Formula, Space group, Method, Calculated VBM–CBM gap [eV]
BaTi6O13, P-1, HSE06, 4.42